DFT results

SevenNet-l3i5 (machine-learned potential) gives As2SiO5 (Cmc21) an average volume per atom of 14.2 Å3/atom.